DFT (r2SCAN) gives SnSi5 (space group Imm2) an effective mass of electrons of 0.27 m_e. DFT (r2SCAN) predicts that ordered Ge0.5Si0.5O2 (space group P321) ((0001)-plane biaxial strain: -0.8%) has an effective mass of electrons of 0.57 m_e. r²SCAN+SOC gives orthorhombic La2Ti2O7 (space group Cmc21) ([010]–[100] shear strain: +3.6%) an effective mass of electrons of 1.60 m_e. DFT-LDA predicts that ordered Cd0.4Mg0.4Zn0.2Te (space group R3m) has an effective mass of electrons of 0.10 m_e. DFT (r2SCAN) gives ordered ThNBr0.5Cl0.5 (space group P21/m) ((001)-plane biaxial strain: -1.5%) an effective mass of electrons of 0.67 m_e. RPBE predicts that Ga2BP3 (space group Imm2) ((001)-plane biaxial strain: -3%) has an effective mass of electrons of 0.30 m_e. PBE+D2 predicts that Al3PAsSb (space group P3m1) has an effective mass of electrons of 0.15 m_e. PBEsol+D3(BJ) gives PF5 (space group P63/mmc) (+2.25% shear strain between [1-100] and [0001]) an effective mass of electrons of 0.88 m_e. optB88-vdW gives ordered SnS0.5Te0.25Se0.25 (space group Pm) (biaxially strained by +2.4% in the (001) plane, cell otherwise fixed) (remark: doubtful) an effective mass of electrons of 0.41 m_e. revPBE+D3(BJ) gives NaBe2BO3F2 (space group R32) an effective mass of electrons of 0.62 m_e. DFT (PBE) predicts that rock-salt AgCl (space group Fm-3m) (+1.5% shear strain between [001] and [110]) has an effective mass of electrons of 0.27 m_e. Measurements on unstrained AgCl (Fm-3m) find an electron mass of 0.431 m_e (polaron mass, low temperature, cyclotron resonance). DFT (r2SCAN) gives monoclinic Na2CO3 ((001)-plane biaxial strain: +1.5%) an effective mass of electrons of 0.61 m_e. PW91 predicts that HfZr2O6 (space group C2) (-1% [001] uniaxial strain) has an effective mass of electrons of 0.64 m_e. revPBE+D3(BJ) gives wurtzite AlN (space group P63mc) (+2% uniaxial strain along [11-20]) an effective mass of electrons of 0.36 m_e. DFT-LDA predicts that Cd6S2SeTe3 (space group Cm) (+2% biaxial strain in the (001) plane) has an effective mass of electrons of 0.06 m_e. DFT (r2SCAN) predicts that BaPbZrHfO6 (space group Pmm2) has an effective mass of electrons of 0.59 m_e. DFT (PBE) gives AlIn2P2As (space group I-4m2) an effective mass of electrons of 0.07 m_e. DFT (r2SCAN) gives CdZn4S5 (space group I-4m2) an effective mass of electrons of 0.19 m_e. GFN1-xTB (tight binding) gives MoSSe (space group P-6m2) ((0001)-plane biaxial strain: +2%) (remark: doubtful: it relaxed to a cell whose proportions differ from the given one's by over 8%) an effective mass of electrons of 0.80 m_e. DFT (PBEsol) predicts that wurtzite GaAs (space group P63mc) (at 2 GPa) has an effective mass of electrons of 0.04 m_e. Measurements on GaAs (F-43m) at ambient pressure find an electron mass of 0.068 m_e (Γ valley). PBE+D3(BJ) predicts that ordered InSe0.5S0.5 (space group P3m1) has an effective mass of electrons of 0.11 m_e. vdW-DF-cx gives Ba4Zr3SnO12 (space group P4/mmm) ((001)-plane biaxial strain: -1%) an effective mass of electrons of 0.57 m_e. DFT (PBE) gives NaLiSb2F12 (space group R-3m) (-0.8% biaxial strain in the (10-10) plane) an effective mass of electrons of 0.98 m_e. MS2 gives TiO2 (space group Fm-3m) (at the lattice parameters of ZrO2) an effective mass of electrons of 1.12 m_e. Experimentally, unstrained TiO2 (anatase, I41/amd) has an electron mass of 1 m_e (smallest effective mass, slightly oxygen-deficient). mBJ gives Au2BiScO4 (space group P-3m1) (on the lattice of Au2BiGaO4) an effective mass of electrons of 0.52 m_e. RPBE predicts that chalcopyrite ZnSiP2 (space group I-42d) (remark: doubtful) has an effective mass of electrons of 0.35 m_e. Measurements on it find an electron mass of 0.4 m_e (single crystal). rVV10 predicts that ScGe2SbSe5 (space group P3m1) (remark: doubtful) has an effective mass of electrons of 0.54 m_e. DFT (PBEsol) gives Cd3ZnSe4 (space group P3m1) (+1.5% uniaxial strain along [11-20]) an effective mass of electrons of 0.06 m_e. DFT-LDA gives V2O5 (space group Pmmn) an effective mass of electrons of 1.94 m_e. DFT-LDA gives NaAgIn2S4 (space group C2/m) an effective mass of electrons of 0.14 m_e. DFT (PBE) gives ordered Na0.5Li0.5Ta0.5Nb0.5O3 (space group R3) ((0001)-plane biaxial strain: -0.8%) an effective mass of electrons of 1.43 m_e. DFT (PBE) gives KYHf2O6 (space group P4/mmm) (remark: doubtful) an effective mass of electrons of 0.53 m_e.